| Crystal | Case | Functional | Remark | Layer-resolved out-of-plane cation–anion polar shift (cation layer 2) [Å] | Layer-resolved out-of-plane cation–anion polar shift (cation layer 3) [Å] | Layer-resolved out-of-plane cation–anion polar shift (cation layer 4) [Å] | Layer-resolved out-of-plane cation–anion polar shift (cation layer 5) [Å] | Layer-resolved out-of-plane cation–anion polar shift (cation layer 6) [Å] | Layer-resolved out-of-plane cation–anion polar shift (cation layer 7) [Å] |
|---|---|---|---|---|---|---|---|---|---|
| polar Pca2_1 Hf₀.₅Zr₀.₅O₂(001) slab between the Ti faces of two TiN(111) electrodes shorted together | 8 cation planes thick, ordered alloy, rock-salt TiN strained to fit the film, abrupt single-domain model, polarization counted from cubic fluorite, with 1/6 O added for each outermost cation at its top interface, polarized toward the top interface, planes counted from the interface that the polarization points away from | r²SCAN+rVV10 | not checked against measurements | 0.27 | 0.28 | 0.28 | 0.28 | 0.28 | 0.20 |
| short-circuited W(110)/Hf₀.₅Zr₀.₅O₂(001)/W(110) capacitor with a polar Pca2_1 film | 8 cation planes thick, ordered alloy, bcc W strained to fit the film, abrupt single-domain model, polarization counted from cubic fluorite, with 1/2 O removed and 1/2 N added for each outermost cation at its top interface, polarized toward the top interface, planes counted from the interface that the polarization points away from | r²SCAN+rVV10 | not checked against measurements | 0.26 | 0.28 | 0.28 | 0.28 | 0.28 | 0.28 |